Simulation summary

Formula	System	Method	Remark	Reaction energy (final less initial state) [eV]
regular Si-Si bond near the SiO2/Si0.5Ge0.5(001) interface with Si0.5Ge0.5 strained to Si	1.6 Å into the Si0.5Ge0.5 from interface 1, total charge 0, reaction: Si-Si + HCl → Si-Cl + H-Si	HISS	one path at one site in one model; not checked against measurements	0.51